Calculations on LaAs2 (P21/c, monoclinic) with r²SCAN+rVV10 yield a formation energy per atom of -1.25 eV atom⁻¹.
Calculations on KCuHfF7 (Cmcm, orthorhombic) with r²SCAN+U yield a formation energy per atom of -3.28 eV atom⁻¹.
Calculations on Ta6CrRu3 (P21/m, monoclinic) with DFT-r2SCAN yield a formation energy per atom of -0.30 eV atom⁻¹.
With DFT-r2SCAN, we obtain for Nb2W5 (R-3m, rhombohedral) a formation energy per atom of -0.05 eV atom⁻¹.
With DFT-r2SCAN, we obtain for Na2CdIrF8 (Cmmm, orthorhombic) a formation energy per atom of -2.33 eV atom⁻¹.
Calculations on Zr3Nb2Sn3 (P63/mcm, hexagonal) with DFT-r2SCAN yield a formation energy per atom of -0.51 eV atom⁻¹.
Calculations on TlLaSeS (R3m, rhombohedral) with r²SCAN+rVV10 yield a formation energy per atom of -1.69 eV atom⁻¹.
With r²SCAN+rVV10, we obtain for AuRhCl4 (C2/c, monoclinic) a formation energy per atom of -0.66 eV atom⁻¹.